| Formula | Symmetry | Functional | Remark | Magnetization M [μ_B/atom] |
|---|---|---|---|---|
| ordered InSb0.5As0.5 | P-4m2 | r²SCAN+rVV10 | - | 0.00 |
| HfVO3 | R-3 | r²SCAN+U | - | 0.00 |
| KCr20S32 | P2/m | r²SCAN | the magnetic order is undecided | 0.85 |
| Tm3AlO6 | R-3 | r²SCAN | 4f moments left out | 0.00 |
| Ba4Zn4Ge19 | R3 | r²SCAN | - | 0.00 |
| Tl2Ir2O7 | Imma | r²SCAN | the magnetic order is undecided | 0.17 |
| Mg2ZrO4 | C2/m | r²SCAN | - | 0.00 |
| Zn8Ta7O24(HCO3) | Pm | r²SCANh | - | 0.00 |
| CaNi3O7 | R-3 | r²SCANh | - | 0.00 |
| Zr8CN2 | C2/m | r²SCAN | - | 0.00 |
| ZnPdO3 | R-3 | r²SCAN | - | 0.00 |
| Pt2AlGe | Pmc2_1 | r²SCAN | - | 0.00 |
| PbMg15Te16 | P-4m2 | r²SCAN | - | 0.00 |
| La4NiO8 | Cmmm | r²SCAN+U | - | 0.00 |
| Ca4TiN4 | Cmcm | r²SCAN | - | 0.00 |
| Hg2(BF4)F3 | R-3m | HSE06+D3 | - | 0.00 |